Computed values

* SrCa₂Zn₂Ga₇ (R-3m): PET-OMat-S (machine-learned potential) K0 45 GPa